r2SCAN+rVV10 gives a (101̄) slab of triclinic CuCd₈Sb₁₅ (P1) (remark: perhaps lowered by a distortion) a surface energy γ of 0.49 J/m2. r²SCAN gives rhombohedral SnSb₃ (R3̄m) a decomposition energy (negative if stable) of 44 meV atom⁻¹, an atomisation energy per atom of 2.69 eV/atom and an electronic DOS g(E_F) of 0.39 per eV per atom. r2SCAN+rVV10 predicts that monoclinic TlNbOBr₄ (C2) has a formation energy of -1.42 eV/atom. r²SCAN predicts that a (321) slab of tetragonal CaZn₁₁ (I4₁/amd) has a surface energy γ of 1.11 J/m2.